{"compound": "Sr11As6O2", "space_group": "P-4m2", "method": "G0W0 with spin-orbit coupling", "computed bandgap [eV]": 2.0}
{"compound": "ScTe2(0001)", "space_group": "No. 164", "method": "r2SCAN+D4", "surface energy σ [J/m2]": 0.2}
{"compound": "Ag2HgSnTe3S", "space_group": "Cm", "method": "HSE06", "computed Eg^dir [eV]": 0.53}
{"compound": "AgO12P3PdZn3(1 1 -1)", "space_group": "No. 15", "method": "r2SCAN+rVV10", "surface energy σ [J/m2]": 1.1}
{"compound": "Al2Pd5Y", "space_group": "No. 139", "method": "r2SCAN", "shear modulus μ [GPa]": 64, "modulus of elasticity [GPa]": 167}
{"compound": "C3S", "space_group": "No. 160", "method": "r2SCAN", "mass density [g/cm³]": 3.31, "energy relative to competing phases [meV atom⁻¹]": 130, "E_coh [eV/atom]": 5.96, "expt.": "density = 3.02 g/cm³ (hatrurite, X-ray density)"}
{"compound": "AlMoNbO6", "space_group": "No. 65", "method": "r2SCAN+rVV10", "magnetization M [μ_B/atom]": 0.0}
{"compound": "CaFe2HO9P2", "space_group": "No. 55", "method": "r2SCAN+U", "magnetization M [μ_B/atom]": 0.0}
{"compound": "germanium ditelluride", "space_group": "No. 122", "method": "r2SCAN+rVV10", "mass density [g/cm³]": 5.36, "energy relative to competing phases [meV atom⁻¹]": 25, "E_coh [eV/atom]": 3.04}
{"compound": "Mo2Si", "space_group": "No. 140", "method": "r2SCAN", "magnetization M [μ_B/atom]": 0.0}
{"compound": "Ga5O12Tl3", "space_group": "No. 230", "method": "r2SCAN", "mass density [g/cm³]": 8.16, "energy relative to competing phases [meV atom⁻¹]": 17, "E_coh [eV/atom]": 4.31}
{"compound": "monoclinic distrontium silicate", "method": "r2SCAN+rVV10", "bulk modulus B0 [GPa]": 95}